First-principles data

tetragonal Co2MnPd (P4mm, #99), +2% uniaxial strain along [110] by PBE => unit cell dimension a 2.773 Å, cell parameter along the c axis 6.743 Å, mass per unit volume 8.942 g/cm³, average nearest-neighbor distance ⟨dNN⟩ 2.495 Å, smallest first-neighbour distance of palladium 2.669 Å, distance from Pd to its farthest first-shell neighbor 2.773 Å